Calculated properties

compound  space group  theory  remark  result  measured
Hg2AsI  R3m, #160  PBE+D3(BJ)  doubtful: it includes the strain energy of another functional's geometry  enthalpy of formation -0.1 eV atom⁻¹  -
t-zirconia  -  HSE03  -  computed largest spacing between adjacent energy levels near the Fermi level 5.472 eV; computed highest occupied to lowest unoccupied eigenvalue gap 5.472 eV  band gap = 5.8 eV (tetragonal)